1. BaSr2Ru3O9 (Cmmm), -1.5% biaxial strain in the (100) plane: GGA-PBE volume per atom 12.5 Å3/atom
2. In2GaSb3 (P3m1): PBE+D3 (remark: doubtful) density of states N(E) averaged over approximately E_F ± 0.2 eV 0.035 states/eV per atom
3. GaAl5As6 (#6): GGA-PBEsol formation enthalpy -0.41 eV per atom
4. CrFeCuGa (#99), under an applied pressure of 16 GPa: PET-OMat-S (machine-learned potential) (remark: doubtful: it relaxed to a cell whose proportions differ from the given one's by over 8%) volume per atom 11.4 Å3/atom
5. Ga2B2N3Sb (#25): PBE+D3(BJ) density 5.511 g cm⁻³, mean NN distance 1.800 Å, unit-cell parameter a 2.753 Å, lattice constant b 2.992 Å, c-axis lattice parameter 11.88 Å, mean Sb-site bond distance (CN = 2) 2.420 Å
6. TaW3Se5Te3 (Pm), +1.5% uniaxial strain along [100]: PBE+D3(BJ) (remark: doubtful: the cell may not be fully relaxed) lattice constant b 3.386 Å, c-axis lattice parameter 13.10 Å, density 9.475 g cm⁻³, mean NN distance 2.597 Å, shortest bond length from Te to its first coordination sphere 2.722 Å, largest Te–ligand distance in the first coordination shell 2.777 Å
7. VWC2 (#25): r²SCAN density of states N(E) averaged over approximately E_F ± 0.2 eV 0.729 states/eV per atom, avg. Fermi velocity v_F 2.990 10⁵ m/s
8. ordered AlP0.5As0.5 (#160), +1.5% [11-20] uniaxial strain, lateral dimensions fixed: HSE06@PBE calculated band gap E_g 2.05 eV
9. Co3NiSn4 (#146): GGA-PBEsol (remark: doubtful: it includes the strain energy of another functional's geometry) formation enthalpy -0.03 eV per atom
10. ReWS2Se2, two-dimensional crystal, cell parameters taken from NbWS2Se2: GGA-PBE total magnetic moment per atom 0.02 μ_B/atom
11. LiAg2Al (#225): GGA-PBEsol density of states N(E) averaged over approximately E_F ± 0.2 eV 0.269 states/eV per atom, avg. Fermi velocity v_F 12.21 10⁵ m/s, Hill-averaged shear modulus G_H 37.30 GPa, Hill-averaged Young's modulus 97.85 GPa, elastic constant C11 108.8 GPa, elastic constant C12 75.58 GPa
12. hexagonal diyttrium dioxide sulfide (#164): GGA-PBEsol volume per atom 16.0 Å3/atom